r2SCAN+rVV10 on rev-vdW-DF2 geometries predicts that an ordered monolayer of the amine C12H27N (R-NH2 → RNH2*, R = dodecyl) on clean NiAl(110) (4.33 molecules per nm², 1 per cell) (remark: this kind of calculation missed its lab check; such changes were mostly too negative) has an overlayer-induced change in work function ΔW of -3.05 eV.
r2SCAN+rVV10 predicts that the etch step (*O)3Si(OH) + H2O(g) + H2O(g) → (*O)2Si(OH)2 + *OH + H2O(g) (H2O breaking the Si-O back bond, with a second H2O as the proton's relay) on α-quartz SiO2(10-10) with 7.6 vicinal silanols per nm² (1.31 nm² cell) has a zero-point vibrational energy (ZPVE) correction to the barrier height from the adsorbed state of -0.03 eV, a zero-point vibrational energy (ZPVE) contribution to the transition state energy relative to isolated reactants of 0.20 eV, a zero-point correction ΔE_ZPE to the adsorption energy of the co-adsorbed reactant pair of 0.23 eV and a zero-point contribution to ΔE_rxn from separated reactants to separated products of 0.10 eV.
r2SCAN predicts that InAlP2 (P-4m2) with Ge on 1.56% of the P sites (3.4×10²⁰ cm⁻³) (ordered alloy, periodic array of neutral dopants, at the undoped r2SCAN lattice, no spin-orbit coupling) (remark: not checked against measurements) has an energy of the lowest minority-spin VBM-derived level relative to the undoped VBM of -0.257 eV, a minority-spin spectral weight of the lowest VBM sublevel of 8 %, a doping-induced energy shift of the second-lowest VBM sublevel, minority spin of -0.083 eV, a host VBM character of the second-lowest VBM-derived minority-spin level of 38 %, a doping-induced energy shift of the third-lowest VBM-derived level, minority spin of 0.095 eV and a spectral weight of the third-lowest split valence-band-edge level in the minority-spin channel of 41 %.
RPBE//rev-vdW-DF2 predicts that the reaction CH3N* → CH3* + N* on Sc/Si-terminated ScSi(010) (axes c < a < b) has a forward barrier E_a,fwd, referenced to the adsorbed reactant of 1.49 eV.